Calculated properties

* a-HfO2–CaSr interface: r2SCAN with HSE06 band edges (remark: a learned potential made the glass; doubtful) Φ_Bp 4.71 eV
* rhombohedral Cs2O(0001) covered by B1 MgO(100): r2SCAN+rVV10 with HSE06 band edges VBO (film − the substrate) -3.89 eV, CBO (film − the substrate) 0.535 eV
* Fm-3m Al(111) on R-3c Ba3W2O9(01-12): r2SCAN+rVV10 shortest nearest-neighbor distance across the interface 1.87 angstrom, interface dipole 1.42 eV
* rhombohedral Bi2Te3(0001) with a tetragonal Ir3Si(001) overlayer: r2SCAN+rVV10 shortest nearest-neighbor distance across the interface 2.64 angstrom, interface dipole 0.858 eV
* cubic NaCl(100) with a cubic NbN(100) overlayer: r2SCAN+rVV10 shortest nearest-neighbor distance across the interface 2.65 angstrom, interface dipole 0.681 eV
* Fm-3m KF(100) on C2/m In2Si2O7(110): r2SCAN+rVV10 with HSE06 band edges VBO (film − the substrate) -1.81 eV, CBO (film − the substrate) 1.81 eV
* ScOBr on PtO2: r2SCAN+rVV10 with HSE06 band edges (remark: this method failed a lab check: barrier for holes) VBO (bottom layer − the top layer) -0.139 eV
* GaAs(001)/Ag interface: DFT (r2SCAN) interfacial energy σ 0.986 J/m²
* thortveitite-type Lu2Si2O7(110) with a cubic ZrN(100) overlayer: r2SCAN+rVV10 shortest nearest-neighbor distance across the interface 2.21 angstrom, interface dipole -0.738 eV
* Pbcn FeAl3Si2(110) on Ibam SiS2(100): r2SCAN+rVV10 shortest nearest-neighbor distance across the interface 2.33 angstrom, interface dipole 0.607 eV
* tetragonal Zn2SnS4 (I-4, no. 82): DFT (r2SCAN) net magnetic moment μ 0.00 Bohr magnetons per atom
* In0.25Ga0.75As0.1875Sb0.8125/Ga0.9375Al0.0625Sb heterojunction, (001) orientation, at the in-plane lattice constant of GaSb: HSE06+SOC CBO (second layer − the first layer) 0.314 eV, VBO (first layer − the second layer) -0.00927 eV, calculated bandgap of the first layer 0.335 eV, calculated bandgap of the second layer 0.640 eV